DFT results

According to r²SCAN, Hf3Rh4As4 (Pm) has a mean Bader charge (Hf) of 1.73 e, a mean Bader charge (Rh) of -0.66 e and a mean Bader charge (As) of -0.64 e.